DFT results

With B3LYP-D4/C-PCM with no outer waters, we obtain for the Ru(SO₄)₂(H₂O)₄²⁻ ion in water solution (octahedral, singlet, ligand bound by 2 sulfuryl O; ligand, in any protonation state: sulfate) a highest harmonic vibrational frequency of 3786 cm-1.
With B3LYP-D4/C-PCM with no outer waters, we obtain for [Ni(C₂H₂N₃)(C₂H₃N₃)(H₂O)₄]⁺(aq) (octahedral, triplet, ligand bound by 2 ring N, protonated at ring N; ligand, in any protonation state: 1,2,4-triazole) a highest harmonic vibrational frequency of 3827 cm-1.